Calculated properties

At the DFT-PBEsol level, SmB2C2 (P4/mbm) shows an isochoric thermal pressure coefficient γ_V at 300 K calculated with PBEsol of 2.77 MPa/K.
At the DFT-PBEsol level, palladium diarsenide (Pnnm) shows an isochoric thermal pressure coefficient γ_V at 300 K calculated with PBEsol of 3.21 MPa/K.
According to DFT-PBEsol, PmRu2CP (Cmcm) has an isochoric thermal pressure coefficient γ_V at 300 K calculated with PBEsol of 4.01 MPa/K and a PBEsol magnitude of the mean linear thermal expansivity at T = 300 K of 6.6 10⁻⁶/K.
According to DFT-PBEsol, WC-type molybdenum monophosphide has an isochoric thermal pressure coefficient γ_V at 300 K calculated with PBEsol of 3.69 MPa/K and a PBEsol magnitude of the mean linear thermal expansivity at T = 300 K of 5.4 10⁻⁶/K.